GGA-PBEsol run on ScVMnCo (P4mm) (remark: doubtful) finished: D(E) averaged from about 0.2 eV below to about 0.2 eV above E_F = 0.436 states/eV per atom, average electron speed at the Fermi level = 2.345 10⁵ m/s
PBE+D3(BJ) run on orthorhombic BiNbTe4 (#31) finished: atomic volume = 30 Å^3/atom
PET-OMat-S (machine-learned potential) run on orthorhombic GeSi3Sn2 (#44) finished: atomic volume = 26 Å^3/atom
r²SCAN run on W2MoGeSi5 (I4mm), neutral Mo-on-Si antisite (site 3 of 5), 36-atom cell finished: D(E) averaged from about 0.4 eV below to about 0.4 eV above E_F = 0.253 states/eV per atom
GGA-PBEsol run on K3Au3Sb2 (R-3m), Ba substituting for K (14-fold site), 1 in 12 (remark: doubtful) finished: energy of substitution = -0.7 eV
GGA-PBE run on cubic Cu3Ni (#221) (remark: doubtful) finished: average electron speed at the Fermi level = 4.764 10⁵ m/s
GGA-PBEsol run on HfVB2 (Pmn21) finished: formation energy per atom = -0.8 eV atom⁻¹
PET-OMat-S+D3(BJ) (machine-learned potential) run on tetragonal PbF4 (lead tetrafluoride) (#139), two-dimensional structure, 2 layers finished: cleavage energy = 0.4 J/m2